Simulation summary

Within DFT-r2SCAN, the Hg<sub>Zn</sub> defect in LiNbO3-type ZnGeO<sub>3</sub> (R3c) (1 out of 14) is found to have a unit-cell edge length a of 5.040 Å, a unit-cell edge length c of 13.06 Å, an average bond length at the dopant site (3 nearest neighbors) of 2.138 Å and a relative change in volume per atom of 1.000 %.